Calculated properties

[transition-state theory on rev-vdW-DF2//r2SCAN+rVV10] clean Ru(0001), reaction C6H17N2Si* + NH3 → SiMe2(NMe2)2 + NH2* at a full inhibitor layer of bis(dimethylamino)dimethylsilane (bound by SiMe2(NMe2)2 → SiC6H17N2* + ½ H2; 1.9 per nm²), 1.57 nm² cell, gas at 10 Pa (remark: r2SCAN+rVV10 missed its lab check on layers' densities and losses; the reference surface relaxed to a lower form): Arrhenius Ea of the reaction from the adsorbed state at 250 °C = 0.94 eV, log10 of the first-order rate constant for reaction of the adsorbed species, in s⁻¹, at 250 °C = 4.0, decadic logarithm of the reverse reaction rate constant, k in s⁻¹, at 250 °C = 4.7, log10 of the reactive sticking probability at 250 °C = -9.4
[transition-state theory on rev-vdW-DF2//r2SCAN+rVV10] bare TiN(100), reaction EtOH → C2H5O* + H* (by C-H scission, on the surface's metal atoms; EtOH = ethanol), 1.16 nm² cell, gas at 10 Pa (remark: this method missed its lab check on sticking probabilities; with estimated vibrations): Arrhenius Ea of the reaction from the adsorbed state at 250 °C = 1.64 eV, log10 of the first-order rate constant for reaction of the adsorbed species, in s⁻¹, at 250 °C = -3.2, decadic logarithm of the reverse reaction rate constant, k in s⁻¹, at 250 °C = 3.4, log10 of the reactive sticking probability at 250 °C = -13.4